Simulation summary

compound & system & functional & remark & result \\
\hline
amorphous InZnO_x (In/Zn = 5/1) & In atom (bonded to 6 O; 3.53 Å from the defect) at interstitial H (charge -1; as a hydroxyl; nearest metals In at 2.6 Å, In at 3.0 Å, In at 3.0 Å, In at 3.3 Å and In at 3.3 Å) & r²SCAN & such values missed their lab check, which had only other elements; a learned potential made the glass; the structure isn't a minimum in HSE06; it may ionize in a larger cell; metals trap two of the electrons, and in HSE06 such forms are almost never as stable as charge +1; includes a lasting rearrangement of the glass & quadrupole coupling C_Q of ¹¹⁵In -176 MHz; field-gradient asymmetry η 0.60 \\
amorphous InGaO_x (In/Ga = 2/1) & In atom (bonded to 5 O; to 6 O without the defect; 3.96 Å from the defect) at an O vacancy holding one H (charge -1; as H on metal; the missing O was bonded to 2 In and 1 Ga; nearest metals In at 1.6 Å, Ga at 1.8 Å, In at 2.2 Å, In at 3.5 Å and In at 3.5 Å) & LAK on r2SCAN geometries & such values missed their lab check, which had only other elements; a learned potential made the glass; it may ionize in a larger cell; metals trap two of the electrons, and in HSE06 such forms are almost never as stable as charge +1 & quadrupole coupling C_Q of ¹¹⁵In 271 MHz \\
amorphous InZnO_x (In/Zn = 1/3) & In atom (bonded to 5 O; to 6 O without the defect; 2.75 Å from the defect) at two interstitial H from a split H2 (charge 0; as one H on metal and a hydroxyl; the metals nearest to either H are Zn at 1.6 Å, Zn at 1.7 Å, Zn at 2.5 Å, Zn at 2.5 Å and In at 2.7 Å) & r²SCAN & such values missed their lab check, which had only other elements; a learned potential made the glass; includes a lasting rearrangement of the glass & quadrupole coupling C_Q of ¹¹⁵In 231 MHz; field-gradient asymmetry η 0.36 \\
amorphous InZnO_x (In/Zn = 1/1) & In atom (bonded to 6 O; 3.75 Å from the defect) at an O vacancy holding two H (charge 0; as two H on metals; the missing O was bonded to 2 In and 2 Zn; nearest metals Zn at 2.0 Å, In at 2.1 Å, Zn at 2.5 Å, In at 2.7 Å and In at 3.4 Å) & r²SCAN & such values missed their lab check, which had only other elements; a learned potential made the glass; the structure isn't a minimum in HSE06 & quadrupole coupling C_Q of ¹¹⁵In 147 MHz; field-gradient asymmetry η 0.88 \\
amorphous In-Ga-Zn-O (In:Ga:Zn = 4:1:1) & In atom (bonded to 6 O at 2.03 to 2.39 Å), defect-free, quenched sample 6 & r²SCAN & such values missed their lab check, which had only other elements; a learned potential made the glass & quadrupole coupling C_Q of ¹¹⁵In -361 MHz; field-gradient asymmetry η 0.45 \\
amorphous In-Ga-Zn-O (In:Ga:Zn = 1:4:1) & In atom (with a share of the trapped electrons; neighbours O at 2.17, 2.19, 2.29 and 2.32 Å; nearest metal Zn at 2.57 Å; 4.3 Å from the defect) at interstitial H (charge -1; as a hydroxyl; nearest metals Zn at 2.3 Å, Ga at 2.3 Å, In at 2.5 Å, Ga at 2.8 Å and Ga at 3.0 Å) & HSE06 on r2SCAN geometries & such values missed their lab check, which had only other elements; a learned potential made the glass; metals trap two of the electrons, and in HSE06 such forms are almost never as stable as charge +1 & quadrupole coupling C_Q of ¹¹⁵In 410 MHz; field-gradient asymmetry η 0.34 \\
amorphous In-Ga-Zn-O (In:Ga:Zn = 3:2:1) & In atom (bonded to 6 O at 2.08 to 2.28 Å), defect-free, quenched sample 8 & HSE06 on r2SCAN geometries & such values missed their lab check, which had only other elements; a learned potential made the glass & quadrupole coupling C_Q of ¹¹⁵In 208 MHz \\
amorphous In-Ga-Zn-O (In:Ga:Zn = 1:1:2) & In atom (bonded to 6 O; 3.02 Å from the defect) at interstitial H (charge -1; as H on metal; nearest metals Zn at 1.8 Å, Zn at 1.8 Å, Zn at 2.5 Å, Zn at 2.7 Å and In at 3.0 Å) & r²SCAN & such values missed their lab check, which had only other elements; a learned potential made the glass; usually not the lowest form at this charge; the sign means little, as η is near 1 & quadrupole coupling C_Q of ¹¹⁵In 157 MHz; field-gradient asymmetry η 0.96 \\
amorphous In-Ga-Zn oxide (In:Ga:Zn = 1:3:2) & In atom (with a share of the trapped electrons; neighbours O at 2.15, 2.26, 2.30, 2.37 and 2.62 Å; nearest metal In at 2.90 Å; 2.84 Å from the defect) at interstitial H (charge -1; as a hydroxyl; nearest metals Zn at 2.6 Å, Zn at 2.7 Å, Ga at 2.7 Å, In at 2.8 Å and Ga at 2.9 Å) & HSE06 on r2SCAN geometries & such values missed their lab check, which had only other elements; a learned potential made the glass; metals trap two of the electrons, and in HSE06 such forms are almost never as stable as charge +1 & quadrupole coupling C_Q of ¹¹⁵In -327 MHz; field-gradient asymmetry η 0.70 \\
amorphous In-Zn oxide (In:Zn = 2:1) & In atom (bonded to 5 O at 2.07 to 2.34 Å), defect-free, quenched sample 6 & HSE06 on r2SCAN geometries & such values missed their lab check, which had only other elements; a learned potential made the glass & quadrupole coupling C_Q of ¹¹⁵In 175 MHz \\
amorphous In-Ga-Zn-O (In:Ga:Zn = 2:1:1) & In atom (bonded to 5 O; 3.07 Å from the defect) at an O vacancy holding one H (charge -1; as H on metal; the missing O was bonded to 1 In, 1 Ga and 1 Zn; nearest metals Ga at 1.5 Å, In at 1.8 Å, Zn at 2.1 Å, In at 3.6 Å and In at 3.6 Å) & HSE06 on r2SCAN geometries & such values missed their lab check, which had only other elements; a learned potential made the glass; it may ionize in a larger cell; metals trap two of the electrons, and in HSE06 such forms are almost never as stable as charge +1; the sign means little, as η is near 1 & quadrupole coupling C_Q of ¹¹⁵In -151 MHz \\
amorphous In-Ga-Zn-O (In:Ga:Zn = 3:1:2) & In atom (bonded to 5 O and 1 H; to 5 O without the defect; 2.10 Å from the defect) at an O vacancy holding two H (charge 0; as two H on metals; the missing O was bonded to 4 In; nearest metals In at 2.1 Å, In at 2.2 Å, In at 2.5 Å, In at 2.5 Å and Ga at 3.6 Å) & HSE06 on r2SCAN geometries & such values missed their lab check, which had only other elements; a learned potential made the glass & quadrupole coupling C_Q of ¹¹⁵In 220 MHz \\
amorphous In-Ga-Zn oxide (In:Ga:Zn = 5:1:3) & In atom (bonded to 5 O; 3.95 Å from the defect) at an O vacancy with one H 3.7 Å away (charge +1; as H on metal; the missing O was bonded to 3 In and 1 Zn; the metals nearest to the vacant site are Zn at 1.6 Å, In at 2.1 Å, In at 2.6 Å, Zn at 3.0 Å and In at 3.0 Å) & LAK on r2SCAN geometries & such values missed their lab check, which had only other elements; a learned potential made the glass & quadrupole coupling C_Q of ¹¹⁵In 216 MHz \\
amorphous InGaO_x (In/Ga = 1/5) & In atom (bonded to 5 O; 3.61 Å from the defect) at an O vacancy holding one H (charge -1; as H on metal; the missing O was bonded to 1 In and 2 Ga; nearest metals Ga at 1.7 Å, In at 1.8 Å, Ga at 2.2 Å, Ga at 3.2 Å and Ga at 3.3 Å) & HSE06 on r2SCAN geometries & such values missed their lab check, which had only other elements; a learned potential made the glass; metals trap two of the electrons, and in HSE06 such forms are almost never as stable as charge +1 & quadrupole coupling C_Q of ¹¹⁵In 122 MHz \\
amorphous InGaO_x (In/Ga = 1/1) & In atom (bonded to 6 O; to 7 O without the defect; 2.05 Å from the defect) at an O vacancy (charge +2; the missing O was bonded to 3 In and 1 Ga; nearest metals In at 2.0 Å, In at 2.1 Å, Ga at 2.3 Å, In at 2.5 Å and Ga at 3.3 Å) & HSE06 on r2SCAN geometries & such values missed their lab check, which had only other elements; a learned potential made the glass & quadrupole coupling C_Q of ¹¹⁵In 155 MHz \\
amorphous In-Ga-Zn oxide (In:Ga:Zn = 2:1:3) & In atom (bonded to 6 O; 3.86 Å from the defect) at an O vacancy holding one H (charge -1; as H on metal; the missing O was bonded to 2 In and 2 Zn; nearest metals Zn at 1.8 Å, Zn at 1.9 Å, In at 2.4 Å, In at 3.1 Å and Zn at 3.5 Å) & HSE06 on r2SCAN geometries & such values missed their lab check, which had only other elements; a learned potential made the glass; the structure isn't a minimum in HSE06; it may ionize in a larger cell; metals trap two of the electrons, and in HSE06 such forms are almost never as stable as charge +1; the sign means little, as η is near 1 & quadrupole coupling C_Q of ¹¹⁵In 175 MHz \\